Simulation summary

According to r2SCAN+rVV10, the (11-23) surface of CdI (space group R3m) has a surface formation energy of 0.28 J/m2.
According to r2SCAN, VMoC2 (space group P63/mmc, no. 194) has a V/N of 9.6 Å³ per atom.
According to r2SCAN, MgAl2Ti3O10 (space group Cm, no. 8) has a ΔH_f of -3.26 eV/atom.
At the r2SCAN level, MoZn3Ga3 (space group R-3m, no. 166) shows a V/N of 15.9 Å³ per atom.